Computed values

VGa3 (I4/mmm), (100) surface, 9.2 Å film / WC (remark: doubtful: it includes the strain energy of another functional's geometry) / surface energy σ 1.58 J/m2
Ba2AgCu (010) (P21/m), 6.9 Å thick film / r2SCAN+rVV10 / surface energy σ 0.58 J/m2
RbHgBr3 (001) (C2/m), 15.3 Å thick film / DFT (LDA) (remark: doubtful: it includes the strain energy of another functional's geometry) / surface energy σ 0.12 J/m2
CaRhSi (100) (P4/nmm), 6.1 Å thick film / DFT-PBEsol / surface energy σ 1.33 J/m2
Ti4CoBi2 (101) (I4/mcm), 8.7 Å thick film / DFT-r2SCAN (remark: doubtful: it includes the strain energy of another functional's geometry) / surface energy σ 1.57 J/m2
Mo5Pt4 (I4/mmm), (110) surface, 17.7 Å film / MEAM (force field) / surface energy σ 2.36 J/m2
Y4CuZn2Ga (R-3m), (11-20) surface, 12.4 Å film / DFT-HSE06 (remark: doubtful: it includes the strain energy of another functional's geometry) / surface energy σ 1.12 J/m2
Co4ZnGa3 (10-10) (R-3m), 3.5 Å thick film / DFT-r2SCAN (remark: doubtful) / surface energy σ 1.70 J/m2
Pt2Ni3Sn4 (11-20) (P3m1), 8.3 Å thick film / DFT-PBEsol / surface energy σ 1.28 J/m2
TaV2Si6 (001) (C222), 19.2 Å thick film / PET-OMAD-S (machine-learned potential) / surface energy σ 2.16 J/m2
Ba2CoB2O6 (100) (C2/m), 12.5 Å thick film / DFT-HSE06 (remark: not the ground state) / surface energy σ 0.63 J/m2
Fe2MnGeN (I4/mcm), (100) surface, 7.7 Å film / DFT-PBEsol (remark: not the ground state; doubtful) / surface energy σ 1.96 J/m2
Zr5Ru4Cu (P4/mmm), (110) surface, 6.8 Å film / MACE-MPA-0 (machine-learned potential) / surface energy σ 1.75 J/m2
Ca2Al3 (100) (Fdd2), 5.1 Å thick film / DFT-PBEsol / surface energy σ 0.91 J/m2
ScB4 (P4/mbm), (100) surface, 10.4 Å film / DFT-r2SCAN / surface energy σ 2.55 J/m2
Cs2NbSeCl5 (100) (I4mm), 7.3 Å thick film / DFT-PBEsol / surface energy σ 0.09 J/m2